Simulation summary

Within r2SCAN+rVV10, SnTe₃ (space group P4/mmm) is found to have a bulk modulus of 50 GPa. Ni₅S₈ (space group F4̄3m) was studied in r2SCAN, where its bulk modulus equals 89 GPa. Within r2SCAN, Al₂LaSr₂O₇ (space group I4/mmm) is found to have a bulk modulus of 155 GPa. Within r2SCAN+rVV10, C13H9NO4 (space group P-1) is found to have a bulk modulus of 16 GPa.